{"compound": "trigonal CsNaPaBr6", "space_group": "#163", "method": "r²SCAN+rVV10", "average partial charge on cesium by Bader partitioning [e]": 0.88, "average partial charge on sodium by Bader partitioning [e]": 0.88, "average partial charge on protactinium by Bader partitioning [e]": 2.34, "average partial charge on bromine by Bader partitioning [e]": -0.68}